DFT results

CrMoCN in P-6m2, neutral Mo vacancy, 32-atom cell, from the pure elements by GGA-PBEsol => ΔE<sub>f</sub> 3.15 eV
FeNi6Sb in P4/mmm, neutral Sb-on-Fe antisite, 32-atom cell, from the pure elements by GGA-PBEsol => ΔE<sub>f</sub> -0.32 eV